Computed values

## N vacancy close to the SiO2/Al0.25Ga0.75N interface for the two polar orientations of Al0.25Ga0.75N, 0.7 Å into the Al0.25Ga0.75N from interface 2, the N face, (000-1), of Al0.25Ga0.75N against SiO2, total charge +1, reaction: among the atoms of the N vacancy + H2, a step that breaks Al-H, Ga-H, Ga-H and Si-H and forms Al-H, Ga-H, Ga-H and Si-H
HSE06 hybrid DFT results
remark: one path at one site in one model; a more direct path may be much lower; not checked against measurements
forward energy barrier: 2.74 eV
reverse activation energy: 2.74 eV

## m-HfO2, defect pair of Sn replacing Hf and an O self-interstitial, charge -1, spin 1/2, about C1 symmetry, nucleus: Hf with 8 O at 2.05 to 2.33 Å, 2.18 Å from the atom with the most spin
r2SCAN on HSE06 geometries results
remark: this charge is never the stable one
site spin magnetisation (Voronoi-cell integration): -0.011 electrons

## thermal ALD of Rh on Rh(111) from Rh(hfac)(CO)2, then AlH3(N(CH3)3), doses: 10 Pa for 2 s then 100 Pa for 10 s, with 5 s purges, hfac: hexafluoroacetylacetonate
a mean-field microkinetic model on optB88-vdW//rev-vdW-DF2 (worse than guessing on published processes) results
remark: this model missed its lab check; the model has no sink for the precursor's carbon, so any that stays limits growth; the cycles deposit an excess of the co-reactant's metal, off the film's composition, with solid RhAl favoured; the co-reactant alone keeps depositing its own metal
net growth per cycle (GPC) of Rh at 200 °C: 5.8 atoms/nm²
net growth per cycle (GPC) of Rh at 300 °C: 7.2 atoms/nm²
net growth per cycle (GPC) of Rh at 400 °C: 5.9 atoms/nm²

## surface-hydroxylated bixbyite-structured In2O3(111) bearing 3.4 bridge-bonded OH per nm², O atom (in C2H3O2; bonded to C, and to In of the surface; one of 2 alike) of the adsorbed product of the step OH* + AcOH → OAc* + H2O, surface concentration Γ = 0.56 nm⁻²
PBEsol ΔSCF on r2SCAN+rVV10 geometries results
remark: not checked against measurements; the product may have lower forms
O 1s BE shift (reference: O attached to C in AcOH vapor): -2.08 eV